NiPdGeSi [Pm, No. 6] was studied in MACE-MPA-0 (machine-learned potential) (remark: without LO-TO splitting), where its highest zone-center phonon equals 339 cm⁻¹.
Within DFT (PBE), In2BP2As [Imm2, No. 44] (remark: without LO-TO splitting) is found to have a highest zone-center phonon of 679 cm⁻¹.
Within MACE-MPA-0 (machine-learned potential), Ta2Ru2Ni3Si8 [R3m] (remark: without LO-TO splitting) is found to have a highest zone-center phonon of 343 cm⁻¹.
aluminum orthotantalate (AlTaO4) [C2/m, No. 12] was studied in DFT (PBEsol) (remark: without LO-TO splitting), where its highest zone-center phonon equals 943 cm⁻¹.